{"compound": "In₂GeS", "space_group": "I-42d, #122", "method": "PET-MAD-S 1.6 (machine-learned potential)", "bulk modulus B [GPa]": 55}
{"compound": "2H-WTe₂", "system": "-0.8% [0001] uniaxial strain", "method": "r²SCAN+rVV10", "E(ε) − E(0) [meV per atom]": 0.229, "longitudinal stress in uniaxial tension (+) or compression (−) [GPa]": -0.361}